First-principles data

Calculations on Sn(NMe2)4 adsorbed on hydroxylated monoclinic HfO2(-111), with 2.3 terminal OH, 2.3 bridging OH and 2.3 H2O per nm² (non-dissociative adsorption, θ = 0.76 nm⁻²) with r²SCAN+rVV10 (remark: at best metastable, as a reacted form is lower in r2SCAN+rVV10; a bond of the surface opens) yield a shortest bond from adsorbate N to surface Hf of 2.37 Å, a shortest bond from adsorbate Sn to surface O of 2.43 Å, an O-H(surf)···N hydrogen bond length (shortest, H···N) of 1.85 Å, a maximum adsorption-induced Sn–N bond length change of 0.152 Å, a maximum adsorption-induced C–N bond length change of 0.031 Å and a maximum adsorption-induced C–H bond length change of -0.017 Å.